DFT results

r2SCAN+rVV10 gives a free-standing (001) film of 2 cation layers cut from monoclinic (P21/c) HfO2 (bare) (remark: not checked against measurements; it may have no barrier to the lower form; only metastable) a vertical distance from cation layer 1 to cation layer 2, counted from the face where the vacuum level is higher of 2.604 angstrom.
r2SCAN+rVV10 gives a free-standing (111) film of 3 cation layers cut from polar orthorhombic (Pca21) ZrO2 (polar axis c, in-plane lattice relaxed, with areas as cut, bare, faces named by its polarization as cut) (remark: not checked against measurements; the film left that phase as it relaxed, and what it became depends on the search) a vertical distance from cation layer 1 to cation layer 2, counted from the surface with positive bound charge of 3.203 angstrom and a vertical distance from cation layer 2 to cation layer 3, counted from the surface with positive bound charge of 3.203 angstrom.